DFT results

transition-state theory on r2SCAN+rVV10 predicts that the reaction C2F3O2* + H2O → CF3COOH + OH* at a full inhibitor layer of CF3COOH (bound by CF3COOH + OH* → C2O2F3* + H2O; 4.2 per nm²) on a-HfO2 with an OH site density of 6.7 sites/nm² (1.19 nm² surface unit cell, gas-phase pressure of 10 Pa) (remark: this method missed its lab check on layers' densities and losses; a higher saddle may lie on the way; one patch of a glass that a learned potential made) has an activation energy for reaction out of the adsorbed state from the Arrhenius equation at 250 °C of 1.56 eV, a log10 of the frequency factor for reaction of the adsorbed molecule in s⁻¹ at 250 °C of 12.6, a decadic logarithm of the rate coefficient in s⁻¹ for reaction out of the adsorbed state at 250 °C of -2.4, a decadic logarithm of the reverse reaction rate constant, k in s⁻¹, at 250 °C of 11.6 and a log10 γ (γ = reaction probability per collision) at 250 °C of -9.4.

transition-state theory on HSE06-D3(BJ)//r2SCAN+rVV10 predicts that the reaction [C2H3O2]* + MoCp2H2 → H* + [C2H3O2]MoH(C5H5)2 (MoCp2H2 = bis(cyclopentadienyl)dihydridomolybdenum) at a full inhibitor layer of acetic acid (bound by AcOH + NH2* → C2H3O2* + NH3; 4.3 per nm²), less one molecule per cell, on a-Si3N4 with 4.3 NH2/nm² and 4.3 NH/nm² (1.16 nm² surface unit cell, gas-phase pressure of 10 Pa) (remark: not checked against measurements; a higher saddle may lie on the way; an unconfirmed saddle; its edge-sharing tetrahedra may be unusually reactive; one patch of a glass that a learned potential made; the slab has a lower form; with estimated vibrations) has an activation energy for reaction out of the adsorbed state from the Arrhenius equation at 250 °C of 3.09 eV, a decadic logarithm of the rate coefficient in s⁻¹ for reaction out of the adsorbed state at 250 °C of -18.2, a decadic logarithm of the reverse reaction rate constant, k in s⁻¹, at 250 °C of -4.3 and a log10 γ (γ = reaction probability per collision) at 250 °C of -27.6.

transition-state theory on r2SCAN+rVV10 gives the reaction AlMe2(OiPr) → AlC4H10O* + CH3* (AlMe2(OiPr) = isopropoxodimethylaluminium) at a full inhibitor layer of aniline (bound by aniline → C6H6N* + ½ H2; 2.7 per nm²), less one molecule per cell, on bare W(110) surface (1.48 nm² surface unit cell, gas-phase pressure of 10 Pa) (remark: not checked against measurements; with estimated vibrations) an activation energy for reaction out of the adsorbed state from the Arrhenius equation at 250 °C of 0.14 eV, a log10 of the frequency factor for reaction of the adsorbed molecule in s⁻¹ at 250 °C of 13.1, a decadic logarithm of the rate coefficient in s⁻¹ for reaction out of the adsorbed state at 250 °C of 11.7, a decadic logarithm of the reverse reaction rate constant, k in s⁻¹, at 250 °C of 9.2 and a log10 of the forward turnover frequency in s⁻¹ at 250 °C, neglecting the reverse reaction of 4.3.

transition-state theory on r2SCAN+rVV10 gives the reaction Ru(tmm)(CO)3 → Ru(tmm)(CO)2* + CO* (Ru(tmm)(CO)3 = tricarbonyl(trimethylenemethane)ruthenium) at a full inhibitor layer of butylsilane (bound by SiH3(nBu) → SiC4H11* + ½ H2; 5.6 per nm²) on bare TiN(100) (1.78 nm² cell, gas at 10 Pa) (remark: not checked against measurements; from a constrained structure, not a true saddle; its electronic state is in doubt; with estimated vibrations) an activation energy for reaction out of the adsorbed state from the Arrhenius equation at 250 °C of 5.47 eV, a log10 of the frequency factor for reaction of the adsorbed molecule in s⁻¹ at 250 °C of 11.3 and a decadic logarithm of the rate coefficient in s⁻¹ for reaction out of the adsorbed state at 250 °C of -41.4.

transition-state theory on r2SCAN+rVV10 predicts that the reaction [C6H5O3P]H* + MoO2Cl2 → [C6H5O3P]MoO2Cl* + HCl at a full inhibitor layer of phenylphosphonic acid (bound by PhPO3H2 + OH* → PC6H6O3* + H2O; 3.4 per nm²) on amorphous SiO2 with 4.1 OH per nm² (1.45 nm² cell, gas at 10 Pa) (remark: not checked against measurements; one patch of a glass that a learned potential made; the slab has a lower form; with estimated vibrations) has an activation energy for reaction out of the adsorbed state from the Arrhenius equation at 400 °C of 1.22 eV, a log10 of the frequency factor for reaction of the adsorbed molecule in s⁻¹ at 400 °C of 13.2, a decadic logarithm of the rate coefficient in s⁻¹ for reaction out of the adsorbed state at 400 °C of 4.1 and a log10 γ (γ = reaction probability per collision) at 400 °C of -6.1.

transition-state theory on rev-vdW-DF2//r2SCAN+rVV10 predicts that the reaction Mo(CO)6 → Mo(CO)5* + CO on hydroxylated rutile SnO2(110), with 4.7 terminal OH and 4.7 bridging OH per nm² (1.29 nm² cell, gas at 10 Pa) (remark: this method missed its lab check on sticking probabilities; sensitive to the slab's thickness) has an activation energy for reaction out of the adsorbed state from the Arrhenius equation at 250 °C of 1.22 eV, a decadic logarithm of the rate coefficient in s⁻¹ for reaction out of the adsorbed state at 250 °C of 1.3, a decadic logarithm of the reverse reaction rate constant, k in s⁻¹, at 250 °C of 9.9 and a log10 γ (γ = reaction probability per collision) at 250 °C of -13.3.

transition-state theory on r2SCAN+rVV10 gives the reaction AlHMe2 → AlMe2* + H* (AlHMe2 = hydridodimethylaluminium) at a full inhibitor layer of aniline (bound by aniline → C6H6N* + ½ H2; 5.4 per nm²) on bare Cu(111) (1.48 nm² cell, gas at 10 Pa) (remark: not checked against measurements; a lower path may exist; an inhibitor lifts off the surface, over an unknown barrier; from a constrained structure, not a true saddle; includes a rearrangement of the surface; the inhibitors move aside, over an unknown barrier; the top may be a constrained point on the way into the layer; with estimated vibrations) an activation energy for reaction out of the adsorbed state from the Arrhenius equation at 250 °C of 0.71 eV, a log10 of the frequency factor for reaction of the adsorbed molecule in s⁻¹ at 250 °C of 13.0, a decadic logarithm of the rate coefficient in s⁻¹ for reaction out of the adsorbed state at 250 °C of 6.2 and a log10 γ (γ = reaction probability per collision) at 250 °C of -6.6.

transition-state theory on r2SCAN+rVV10 predicts that the reaction Hf(NMe2)4 → C8H23HfN4* + H* (by C-H scission; Hf(NMe2)4 = tetrakis(dimethylamido)hafnium) at a full inhibitor layer of 1,3-diisopropylimidazol-2-ylidene (bound by IiPr → C9H15N2* + ½ H2; 1.9 per nm²), less one molecule per cell, on bare Ru(0001) surface (1.57 nm² surface unit cell, gas-phase pressure of 10 Pa) (remark: not checked against measurements; from a constrained structure, not a true saddle; the top may be a constrained point on the way into the layer; with estimated vibrations) has an activation energy for reaction out of the adsorbed state from the Arrhenius equation at 250 °C of 0.15 eV, a log10 of the frequency factor for reaction of the adsorbed molecule in s⁻¹ at 250 °C of 9.0, a decadic logarithm of the rate coefficient in s⁻¹ for reaction out of the adsorbed state at 250 °C of 7.5, a decadic logarithm of the reverse reaction rate constant, k in s⁻¹, at 250 °C of -0.5 and a log10 γ (γ = reaction probability per collision) at 250 °C of -0.9.

transition-state theory on rev-vdW-DF2//r2SCAN+rVV10 gives the reaction MoOF3* + H2 → MoHOF2* + HF on amorphous WO3 with 4.1 OH·nm⁻² representing the native oxide on tungsten, following the surface reaction O-H* + MoOF4 → O-MoOF3* + HF (1.46 nm² surface unit cell, gas-phase pressure of 10 Pa) (remark: not checked against measurements; one patch of a glass that a learned potential made; the precursor's own reaction is doubtful) an activation energy for reaction out of the adsorbed state from the Arrhenius equation at 250 °C of 1.35 eV, a decadic logarithm of the rate coefficient in s⁻¹ for reaction out of the adsorbed state at 250 °C of -2.9, a decadic logarithm of the reverse reaction rate constant, k in s⁻¹, at 250 °C of 12.1, an Arrhenius activation energy for desorption of the gaseous product at 250 °C of 0.38 eV, a log10 of the desorption rate constant of the gaseous product in s⁻¹ at 250 °C of 11.5 and a log10 γ (γ = reaction probability per collision) at 250 °C of -15.3.

transition-state theory on r2SCAN+rVV10 predicts that the reaction O-H* + Hf(OiPr)4 → O-Hf(OiPr)3* + iPrOH (Hf(OiPr)4 = tetraisopropoxohafnium) on a-Al2O3 with an OH site density of 7.2 sites/nm² (2.22 nm² surface unit cell, gas-phase pressure of 10 Pa) (remark: this method missed its lab check on sticking probabilities; a lower path may exist; includes a surface proton's move; one patch of a glass that a learned potential made; the slab has a lower form) has an activation energy for reaction out of the adsorbed state from the Arrhenius equation at 250 °C of 0.33 eV, a log10 of the frequency factor for reaction of the adsorbed molecule in s⁻¹ at 250 °C of 12.5 and a decadic logarithm of the rate coefficient in s⁻¹ for reaction out of the adsorbed state at 250 °C of 9.4.

transition-state theory on r2SCAN+rVV10 predicts that the reaction MoCl5 → MoCl4* + Cl* at a full inhibitor layer of ethanol (bound by EtOH → C2H5O* + H*; 5.1 per nm²) on bare C54-TiSi2(001) (1.57 nm² cell, gas at 10 Pa) (remark: not checked against measurements; from a constrained structure, not a true saddle; the adsorbed precursor is ionized, so this holds only at about one per cell; the inhibitors move aside, over an unknown barrier; the slab has a lower form; the top may be a constrained point on the way into the layer; with estimated vibrations) has an activation energy for reaction out of the adsorbed state from the Arrhenius equation at 400 °C of 0.55 eV, a log10 of the frequency factor for reaction of the adsorbed molecule in s⁻¹ at 400 °C of 12.2, a decadic logarithm of the rate coefficient in s⁻¹ for reaction out of the adsorbed state at 400 °C of 8.0 and a log10 of the forward turnover frequency in s⁻¹ at 400 °C, neglecting the reverse reaction of 4.1.

transition-state theory on optB88-vdW//r2SCAN+rVV10 gives the reaction Ru(tmm)(CO)3 → Ru(tmm)(CO)2* + CO* (Ru(tmm)(CO)3 = tricarbonyl(trimethylenemethane)ruthenium) at a full inhibitor layer of (dimethylamino)trimethylsilane (bound by SiMe3(NMe2) → SiC3H9* + C2H6N*; 1.1 per nm²), less one molecule per cell, on (2×1) oxygen-covered Mo(110) surface (½ ML in threefold sites) (1.82 nm² surface unit cell, gas-phase pressure of 10 Pa) (remark: not checked against measurements; with estimated vibrations) an activation energy for reaction out of the adsorbed state from the Arrhenius equation at 250 °C of 0.16 eV, a decadic logarithm of the rate coefficient in s⁻¹ for reaction out of the adsorbed state at 250 °C of 10.8, a decadic logarithm of the reverse reaction rate constant, k in s⁻¹, at 250 °C of 11.3 and a log10 of the forward turnover frequency in s⁻¹ at 250 °C, neglecting the reverse reaction of 4.0.